Computed values

| Compound | Symmetry | Method | Shear modulus [GPa] | Young's modulus of elasticity [GPa] |
|---|---|---|---|---|
| Co₅Si₃ | P6₃/mcm | DFT-r2SCAN | 88 | 231 |
| Pb2Ni2O7 | Fd-3m | DFT-r2SCAN | 50 | 137 |
| Ge₂Sb | Cmcm | DFT-r2SCAN | 16 | 40 |
| IrRu₃ | P6₃/mmc | DFT-r2SCAN | 202 | 509 |
| Zr₁₁HfSi₆ | Fmm2 | DFT-r2SCAN | 97 | 234 |
| CuNi₂ | Pmmn | DFT-r2SCAN | 89 | 231 |
| W5Re2C7 | P-6m2 | DFT-r2SCAN | 315 | 753 |
| langbeinite-type Rb₂Ni₂S₃O₁₂ | - | r2SCAN+U | 41 | 103 |
| TiRa₄O₆ | C2/m | DFT-r2SCAN | 35 | 90 |
| HgPt₄La | F4̄3m | DFT-r2SCAN | 62 | 165 |
| NiY₂N | Cmcm | DFT-r2SCAN | 65 | 164 |
| Al₁₆Ir₁₉Si₂₆ | C2 | DFT-r2SCAN | 73 | 193 |